Computed values

Task: estimate the r²SCAN result for Ag2HfCl2Br4 (space group C2/m) (remark: without LO-TO splitting).
Answer: highest zone-center phonon 289 cm-1

Q: What does HSE06 give for Hf3ZrCN3 (space group Pm-3m) (+0.8% biaxial strain in the (110) plane)?
A: The computed band gap is 0.0 eV.